Simulation summary

Formula & Case & Functional & Remark & Result \\
\hline
the reaction Al(CH3CH(CH2)CH3)2Cl* → Al(CH3CH(CH2)CH3)2* + Cl* on Al/Cu-terminated η2-CuAl(001) (axes b < c < a) & - & optB88-vdW//rev-vdW-DF2 & this method puts whole depositions too far uphill & ΔE of reaction with adsorbates at infinite separation 0.25 eV \\
entrance-channel complex of the gas-phase MoCl4 + CH3SH → Mo(CH3S)Cl3 + HCl protolysis & triplet state & ωB97X-D3(BJ) & - & relative entropy at 298 K and 1 bar (vs. separated reactants) -152.4 J/(mol K); Hirshfeld charge of the first reactant fragment -0.23 e; net spin population on the first reactant fragment 1.97 \\